pristine Ru(0001), C atom (in C9H9O3Ru; bonded to 2 H and C, and to Ru of the surface) of the adsorbed product of the step Ru(dmbd)(CO)3 → C9H9O3Ru* + H* (Ru(dmbd)(CO)3 dissociates at a C-H bond of one of the diene's methyls; dmbd = 2,3-dimethylbutadiene), 0.99 nm⁻² coverage; PBEsol ΔSCF on r2SCAN+rVV10 geometries (remark: its lab check passed, but had no case like this; the product may have lower forms); binding energy E$_{b}$ of the carbon 1s level with respect to the Fermi energy after calibration to one experimental line 283.63 eV
(0001)-oriented hexagonal La$_{2}$O$_{3}$ with a hydroxylated surface carrying 10.0 OH sites per nm², C atom (in C6H16HfN2; bonded to 3 H and C; one of 2 alike) of the adsorbed product of the step O-H* + O-Hf(NEtMe)3* → (O)2Hf(NEtMe)2* + HNEtMe (earlier: Hf(NEtMe)4 binds at O-H and loses NEtMe as HNEtMe), 0.83 nm⁻² coverage; HSE06 ΔSCF on r2SCAN+rVV10 geometries (remark: its lab check passed, but had no case like this; one of several forms of this termination; the surface is metastable, as it has a lower form; the product may have lower forms; a little less sure, as it converged slowly); carbon 1s ionisation energy referred to the adsorbate-free surface's vacuum level after calibration against a single measured line 288.63 eV
Si(100)-(2×1), with one OH and one H on each dimer, and every OH on the same side of the row, C atom (bonded to 3 H and O; one of 4 alike) of intact adsorbed Hf(OMe)4, coverage 0.85 per nm²; r2SCAN ΔSCF on r2SCAN+rVV10 geometries (remark: its lab check passed, but had no case like this); carbon 1s ionisation energy referred to the adsorbate-free surface's vacuum level after calibration against a single measured line 290.84 eV
pristine Co(0001), C atom (in CH3S; bonded to 3 H and S) of reacted MeSH (split into CH3S (on Co) and H (on Co)), 1.19 nm⁻² coverage; RPBE ΔSCF on r2SCAN+rVV10 geometries (remark: its lab check passed, but had no case like this; other products may be lower); binding energy E$_{b}$ of the carbon 1s level with respect to the Fermi energy after calibration to one experimental line 284.79 eV